First-principles data

| crystal | system | method | remark | lower bound on the orders of magnitude by which uptake is faster on Ru(0001) than on SiOCH at 150 °C | lower bound on the orders of magnitude by which uptake is faster on Ru(0001) than on SiOCH at 250 °C | lower bound on the orders of magnitude by which uptake is faster on Ru(0001) than on SiOCH at 350 °C | upper estimate of log10 of the uptake rate on Ru(0001) relative to SiOCH at 150 °C | upper estimate of log10 of the uptake rate on Ru(0001) relative to SiOCH at 250 °C | upper estimate of log10 of the uptake rate on Ru(0001) relative to SiOCH at 350 °C |
|---|---|---|---|---|---|---|---|---|---|
| Ru(0001) (bare) versus SiOCH, represented by methylated amorphous SiO2 with 2.8 Si–CH3 and 1.4 OH per nm² | initial uptake of (1-ethyl-1,4-cyclohexadiene)(ethylbenzene)ruthenium after the inhibitor aniline (100 Pa; a full layer wherever it stays), gas-phase precursor at a pressure of 10 Pa | transition-state theory on optB88-vdW//r²SCAN+rVV10 (no better than guessing on published processes) | r2SCAN+rVV10 missed its lab check on sticking probabilities; first steps on ideal surfaces, not a film's selectivity; one patch of a glass that a learned potential made; the limits are for a further step that takes 1 s or no time; the slab may have a lower form; this approach missed its lab check on selectivity; uptake on Ru(0001) is rough; uptake on SiOCH is rough | 1.1 | 1.3 | 1.5 | 3.1 | 5.5 | 6.3 |